Within DD-r²SCAN, a zinc–zinc defect pair (Zn_Si–Zn_Si) in elemental silicon-I (M_tot = 2 μ_B at q = 0, M_tot = 1 μ_B at q = -1) (remark: the spin is unsure; from an extrapolated curve; such barriers missed their lab check, and real ones can be far lower) is found to have a classical barrier for hole capture at charge state -1 (configuration-coordinate diagram) of 0.36 eV.

Within DD-r²SCAN, As on Si's site next to vanadium (V, which isn't a vacancy) on Si's site in 4H-SiC in P63mc (on the hexagonal site of Si and the quasi-cubic site of Si, net spin 1 μB at charge +1 and 2 μB at charge 0) (remark: from an extrapolated curve; such barriers missed their lab check, and real ones can be far lower) is found to have a classical barrier for hole capture at charge state 0 (configuration-coordinate diagram) of 1.10 eV.

Within DD-r²SCAN, a hydrogen–sulfur defect pair (Hᵢ–S_O) in m-hafnium(IV) oxide (3-fold Hf-coordinated O site, mean distance 2.08 Å, total magnetic moment 1 μB for q = +2 and 0 μB for q = +1) (remark: it has rearranged away from the named sites; one charge is never the lowest (negative U); the host also self-traps holes; such barriers missed their lab check, and real ones can be far lower) is found to have a classical barrier for hole capture at charge state +1 (configuration-coordinate diagram) of 0.14 eV and a Marcus barrier height for hole trapping at the defect with charge +1 of 0.04 eV.

S on N's site next to a vacancy of Ga in wurtzite GaN in P63mc (net spin 1 μB at charge -1 and 0 μB at charge -2) was studied in HSE06 (remark: such barriers missed their lab check, and real ones can be far lower), where its classical activation energy for electron capture at charge -1, from the CC diagram equals 0.18 eV, its Marcus electron-capture barrier, q = -1 equals 0.21 eV and its Marcus barrier height for hole trapping at the defect with charge -2 equals 0.67 eV.

Cd on Ga's site in β-Ga2O3 in C2/m (on the Ga site with 6 O neighbours at a mean 2.00 Å, net spin 1 μB at charge 0 and 0 μB at charge -1) was studied in r2SCAN (remark: the host also self-traps holes; from an extrapolated curve; such barriers missed their lab check, and real ones can be far lower), where its classical barrier for hole capture at charge state -1 (configuration-coordinate diagram) equals 0.00 eV and its Marcus barrier height for hole trapping at the defect with charge -1 equals 0.00 eV.